1. Si2I5 [P-1]: r2SCAN+D4 crystal density 3.96 g/cm^3, ΔE vs. competing phases 14 meV per atom
2. orthorhombic silver(II) fluoride: r²SCAN crystal density 5.79 g/cm^3, ΔE vs. competing phases -66 meV per atom, cohesive energy (E_coh) 2.87 eV atom⁻¹ [measured: density 5.942 g/cm³ (orthorhombic)]
3. K2NiPtF6 [P4/m]: r2SCAN+U crystal density 5.12 g/cm^3, ΔE vs. competing phases 200 meV per atom
4. LiBa2IO6 [Fm-3m]: GGA-PBE crystal density 5.91 g/cm^3, cohesive energy (E_coh) 4.35 eV atom⁻¹
5. (SOCl2)(POCl3) [P1]: r2SCAN+D4 crystal density 2.02 g/cm^3, ΔE vs. competing phases 9 meV per atom
6. BiCuF6 [R-3]: r²SCAN crystal density 5.60 g/cm^3
7. clinopyroxene MgFeSi2O6 [C2/c]: r2SCAN+U crystal density 3.66 g/cm^3
8. stannite Cu2MnSnSe4 [I-42m]: r2SCAN+rVV10 crystal density 5.48 g/cm^3 [measured: density 5.42 g/cm³ (tetragonal, experimental density)]
9. Ni6Sn2Ge [P-62m], no spin: r²SCAN crystal density 9.12 g/cm^3, cohesive energy (E_coh) 4.37 eV atom⁻¹, N(EF) 0.29 per eV per atom
10. Mn2FeCl6 [Pbcn]: r2SCAN+U+rVV10 crystal density 3.27 g/cm^3, ΔE vs. competing phases 15 meV per atom
11. FePd3 [Pmmn]: r²SCAN crystal density 10.83 g/cm^3, cohesive energy (E_coh) 4.39 eV atom⁻¹, N(EF) 0.414 per eV per atom
12. CsYbCl3 [Pm-3m]: GGA-PBE crystal density 4.16 g/cm^3, ΔE vs. competing phases -15 meV per atom, cohesive energy (E_coh) 3.58 eV atom⁻¹
13. Sr2MnO3(OH) [P21]: r2SCAN+rVV10 crystal density 5.01 g/cm^3, cohesive energy (E_coh) 5.15 eV atom⁻¹
14. nickel carbonate [R-3c]: r2SCAN+U crystal density 4.38 g/cm^3 [measured: density 4.39 g/cm³ (298 K)]
15. cesium periodate [I41/amd]: r²SCAN crystal density 4.06 g/cm^3, cohesive energy (E_coh) 2.95 eV atom⁻¹ [measured: CsIO4 (Pnma): density 4.26 g/cm³]
16. SrBiCrTcO6 [R3]: r2SCAN+U crystal density 7.39 g/cm^3, ΔE vs. competing phases 28 meV per atom